Simulation summary

formula & symmetry & case & theory & remark & result \\
\hline
methylated amorphous SiO₂ as a model for SiOCH, with 2.8 Si–CH₃ nm⁻² and 1.4 OH nm⁻² & - & reaction [C2H3O2]* + Ru(acac)3 → acac* + [C2H3O2]Ru(acac)2 (Ru(acac)3 = tris(acetylacetonato)ruthenium) at a full inhibitor layer of acetic acid (bound by AcOH + OH* → C2H3O2* + H2O; 0.7 per nm²), 1.45 nm² cell, gas at 10 Pa & transition-state theory on HSE06-D3(BJ)//r2SCAN+rVV10 & not checked against measurements; a higher saddle may lie on the way; an unconfirmed saddle; crowded by its periodic images; one patch of a glass that a learned potential made; the by-product is still bonded; the slab may have a lower form; with estimated vibrations & log10 of net reaction events per site per second at 150 °C, disregarding competing reactions -23.3; log10 of net reaction events per site per second at 250 °C, disregarding competing reactions -19.8; log10 of net reaction events per site per second at 350 °C, disregarding competing reactions -17.4 \\
unsupported (0001) slab of corundum-type α-Ga₂O₃ (space group R3̄c) containing 6 cation layers & - & indexed on a 5.0 × 5.0 × 13.4 Å cell, with 2 H2O taken up on each face per 22 Å² cell & LDA on r2SCAN+rVV10 geometries & not checked against measurements & energy relative to the bulk β (C2/m) phase and free H2O at 0 K -198.2 meV per cation; energy of the crystal that it was cut from relative to the bulk β (C2/m) phase -6.1 meV per cation \\
SiC & P63mc & Al on C's site at the quadruple Shockley stacking fault (4,4) on (0001), 4H polytype, Zhdanov numbers counted towards the Si face, charge -1, relative to its cubic site in the bulk on the polar fault's lower-energy side & PBEsol on rescaled r2SCAN geometries (VASP) & not checked against measurements; uncertain by about 0.01 eV from the potential step across the fault & E_seg (hexagonal stacking, 0.9 Å from the fault midplane toward the cation face) 0.092 eV; relative energy of the site in a cubic-stacked layer 1.6 Å from the fault centre towards the anion-terminated face 0.077 eV \\
MoF6 adsorbed on bare Mo(110) & - & coverage 0.89 per nm², intact & r2SCAN+rVV10 & at best metastable, as a reacted form is lower in r2SCAN+rVV10 & adsorbate net charge from Bader analysis -1.55 e; Δφ upon adsorption 0.74 eV; adsorbate magnetic moment, Hirshfeld spin analysis, magnitude 1.84 μ_B \\
pair of neutral Sc and Pb atoms in vacuum & - & lowest electronic state found, spin-unrestricted & scalar-relativistic PBE0 & unlike r2SCAN's & difference between the numbers of majority- and minority-spin electrons at 0.45 Å 1; difference between the numbers of majority- and minority-spin electrons at 2.4 Å 3; difference between the numbers of majority- and minority-spin electrons at 2.6 Å 3 \\
InGaZnO₄ & P2/m & zinc antisite on the indium site (Zn_In), with its cations ordered, in its lowest form at each charge & HSEsol & the supercell may bias an open shell's anisotropy; not checked against measurements & rate of change of formation energy with (001) in-plane biaxial tensile strain at charge 0 104 meV/%; strain derivative of the defect formation energy under uniaxial tension along [100], charge state 0 16 meV/% \\
elementary step N₂_ads → 2 N_ads at the Si-terminated NbSi₂(101̄2) surface & - & - & rev-vdW-DF2 & not checked against measurements; the surface itself rearranges & reaction energy at infinite separation of the adsorbed species -2.04 eV \\
RuO₂* dissociation to RuO* + O* at the (101̄1) surface of ruthenium & - & - & rev-vdW-DF2 & this method missed its lab check & activation energy from the adsorbed reactant 0.71 eV; transition-state energy relative to the gas-phase reactant -5.55 eV \\
Rh(CH₂CHCH₂)₃* dissociation to Rh(CH₂CHCH₂)₂(CH₂CHCH)* + H* at the (211) surface of rhodium & - & - & optB88-vdW//rev-vdW-DF2 & this method puts whole depositions too far uphill & reaction energy at infinite separation of the adsorbed species -0.45 eV \\
SiBCN (amorphous, 8 at% H, model formula Si₂₈B₂₄N₅₄C₈H₁₀) & - & reaction B-C + H2O → B-OH + H-C of one molecule with one B-C bond, mean over 3 typical bonds & r2SCAN+rVV10 & barely checked against measurements; the glass is a bond-switching model; this glass's gap and easiest reactions may be those of defects; probably about 0.2 eV too low, to judge by coupled cluster on molecules; many such bonds gave no path; at some sites a higher saddle may lie on the way & transition state energy E_TS (referenced to the free gas and pristine glass) 1.12 eV; reaction barrier measured from the molecule's most stable state beside the bond 1.76 eV \\
the gas-phase reaction TiCp(OH)3 → TiCp(OH)2 + OH & - & - & ωB97M-V//PBE0-D3(BJ) & not checked against measurements & bond dissociation enthalpy (BDE) at 298 K 373.6 kJ mol⁻¹; ΔG (298 K, 1 bar) 327 kJ mol⁻¹; ΔG (500 K, 1 bar) 296 kJ mol⁻¹; ΔG (700 K, 1 bar) 265 kJ mol⁻¹ \\
Pd4S & P-421c & r2SCAN structure & LAK + Boltzmann transport with a constant mean free path & not checked against measurements & orbital contribution to the transverse MR ratio (3-axis avg., B·λ = 100 T·nm) 1.4 %; orbital contribution to the transverse MR ratio (3-axis avg., B·λ = 1000 T·nm) 38 %; orbital Δρ_∥/ρ_0 averaged over three axes at Bℓ = 100 T·nm 0.61 %; orbital Δρ_∥/ρ_0 averaged over three axes at Bℓ = 1000 T·nm 13 % \\
aqueous reaction of the OH⁻ ion with HfF₃–OSi(OH)₃ (a molecular model of hafnium silicate) to cleave the Hf–O linkage & - & 3 further explicit waters, etchant at 1 mol/L, hydrolysis & LC-ωPBE-D3(BJ)/SMD//B3LYP-D4 & this method missed its lab check; rough, as its top isn't a saddle; the metal has fewer neighbors than in many solids, so may react far more easily than its film; the metal may hold too few waters; ωB97M-V's barriers on metals are below measured ones; forms with a further bridge, which can be much lower, were left out & ΔG‡(25 °C, largest rise from reactants or any earlier minimum) 55.6 kJ mol⁻¹; log10 of the reaction rate per bond in 1/s from the Eyring equation at 25 °C with 1 M etchant 3.1 \\
bare Co(0001) & - & reaction Ru(EtCp)(NC4H4) → Ru(EtCp)* + NC4H4* (Ru(EtCp)(NC4H4) = (ethylcyclopentadienyl)(pyrrolyl)ruthenium), 0.84 nm² cell & rev-vdW-DF2//r2SCAN+rVV10 & not checked against measurements & reaction energy from the separated reactants to the adsorbed products -1.86 eV \\
zinc-blende SiGe & - & silicon-site manganese (Mn_Si), an ordered alloy, net spin 3 μB at charge 0 and 4 μB at charge -1 & DD-r2SCAN & may be a broken-symmetry spin state; other motions may carry the capture; such barriers missed their lab check, and real ones can be far lower & Marcus barrier for valence-band hole capture by the -1 charge state 0.40 eV \\
Nb & Im3̄m & vacancy-mediated jump of one Pt solute atom into an adjacent vacant Nb site, 2.86 Å jump with fractional vector 0.5, 0.5, 0.5 & r2SCAN + a wind-force scattering model & this method missed its lab check; its sign is often wrong in transition metals & wind effective valence times resistivity, K, with the current parallel to the atomic jump (negative sign for a wind force along the electron flow) 57 μΩ-cm \\